Computed values

crystal	space group	case	functional	remark	result	lab value
Y₂Sc₃GaN₆	#12	neutral Sc monovacancy (VSc) (site 1 of 2), 36 atoms per supercell	HSE	doubtful: the moment doesn't fit the electron count, so bands are partly filled on this k-mesh	theoretical widest gap near the Fermi level 1.016 eV; theoretical gap between filled and empty levels 0.000 eV; net spin moment of the cell 2.5 μB; largest spin moment on one atom 0.417 μB	-
Sc2InAlN4	Cmmm	neutral Al-on-In antisite, 48-atom cell	rev-vdW-DF2	-	theoretical widest gap near the Fermi level 0.889 eV; theoretical gap between filled and empty levels 0.889 eV	-
CdZn4Se2Te3	Cm	neutral Se vacancy (next to 1 Cd and 3 Zn), 30-atom cell	HSE	-	theoretical widest gap near the Fermi level 2.192 eV; theoretical gap between filled and empty levels 2.192 eV	-
wurtzite-stannite Cu₂CdSiSe₄	-	Na substitutional on Cd (NaCd), 1 of 4 replaced	WC	-	theoretical widest gap near the Fermi level 0.519 eV; theoretical gap between filled and empty levels 0.000 eV	-
HfMnO₄	#13	N substitutional on O (NO) (next to 2 Hf and 1 Mn), 1 of 16 replaced	r²SCAN	not the ground state	theoretical widest gap near the Fermi level 1.010 eV; theoretical gap between filled and empty levels 1.010 eV	-
La2Te3MoO12	Pnma	-	r²SCAN	-	theoretical widest gap near the Fermi level 3.969 eV; theoretical gap between filled and empty levels 3.969 eV	-
NaCaYF6	P3	neutral H interstitial, 27-atom cell	DD-RSH-CAM	-	theoretical widest gap near the Fermi level 8.587 eV; theoretical gap between filled and empty levels 8.587 eV; net spin moment of the cell 1 μB; largest spin moment on one atom 0.402 μB	-
Mo₃S₃Se₂Te	#1	neutral O interstitial (Oᵢ), 36 atoms per supercell	HSE06+D3(BJ)	-	theoretical widest gap near the Fermi level 1.340 eV; theoretical gap between filled and empty levels 1.340 eV	-
Pb₄Sn₂S₃Se₃	#8	Tl substitutional on Pb (TlPb) (site 1 of 4), 12.5% Tl doping	HSE	-	theoretical widest gap near the Fermi level 0.513 eV; theoretical gap between filled and empty levels 0.000 eV	-
Sr₂In₄O₇N	#28	dopant pair: middle	r²SCAN	doubtful: a label or description may not fit the structure that was computed	theoretical widest gap near the Fermi level 0.606 eV; theoretical gap between filled and empty levels 0.606 eV	-
chalcopyrite CdSnP2	I-42d	As substituting for Sn, 1 in 8	HSE	-	theoretical widest gap near the Fermi level 0.657 eV; theoretical gap between filled and empty levels 0.000 eV	undoped CdSnP2 (I-42d): band gap 1.2 eV
Ga₄BAs₅	#82	neutral B self-interstitial (Bᵢ), 40 atoms per supercell	HSE	-	theoretical widest gap near the Fermi level 1.444 eV; theoretical gap between filled and empty levels 0.000 eV	-